Simulation summary

With r2SCAN meta-GGA, we obtain for Ru3LiSi2 (#123) (at the lattice parameters of Ru3ZnSi2) a near-Fermi-level density of states (DOS, window half-width ≈ 0.2 eV) of 0.678 states/eV per atom, a ħω_p (directional average) of 6.515 eV, a Drude ħω_p (ab-plane component) of 7.523 eV, a ħω_p,c of 3.764 eV, a directionally averaged resistivity–mean free path product of 7.667 10⁻¹⁶ Ω m² and a bulk resistivity × MFP, basal plane of 5.988 10⁻¹⁶ Ω m².

With HSEsol+SOC, we obtain for Ti2Au2NiCuZn2 (P-4m2) a near-Fermi-level density of states (DOS, window half-width ≈ 0.2 eV) of 0.454 states/eV per atom.